{"formula": "Ga2In3As3Sb2", "sg": "Imm2, No. 44", "xc": "r2SCAN", "ρ_calc [g/cm³]": 5.523, "nearest-neighbor distance averaged over all atoms [Å]": 2.626, "unit-cell edge length a [Å]": 4.317, "b-axis length [Å]": 4.329, "cell parameter along the c axis [Å]": 30.64, "⟨dNN⟩ (In site, 4-fold coordination) [Å]": 2.715}
{"formula": "LuSBr", "sg": "Pmmn, No. 59", "xc": "rVV10", "ρ_calc [g/cm³]": 5.682, "nearest-neighbor distance averaged over all atoms [Å]": 2.713, "unit-cell edge length a [Å]": 3.976, "b-axis length [Å]": 5.309, "cell parameter along the c axis [Å]": 7.944, "⟨dNN⟩ (Lu site, 6-fold coordination) [Å]": 2.722, "experiment": "density 5.67 g/cm³ (FeOCl type, X-ray density)"}